Crystal & Symmetry & Case & Functional & Remark & Result \\
\hline
scheelite-type ReNaO4 & - & +2.4% (001) biaxial strain & MACE-MPA-0 (machine-learned potential) & - & E_strained − E_unstrained 1.473 meV per atom; direction-averaged in-plane stress σip (positive for tension) 0.668 GPa \\
Fe3LaB4O12 & R32, #155 & +1.5% (0001) biaxial strain & PET-OMat-S (machine-learned potential) & not the ground state & E_strained − E_unstrained 5.093 meV per atom; direction-averaged in-plane stress σip (positive for tension) 5.095 GPa \\
D023 TlPd3 & - & +1.5% (110) biaxial strain & DFT-PBEsol & - & E_strained − E_unstrained 4.556 meV per atom; direction-averaged in-plane stress σip (positive for tension) 3.022 GPa \\
wurtzite InSb & P63mc & +2.25% shear strain between [1-100] and [11-20] & DFT-PBE & - & E_strained − E_unstrained 0.985 meV per atom; σ_shear 0.411 GPa \\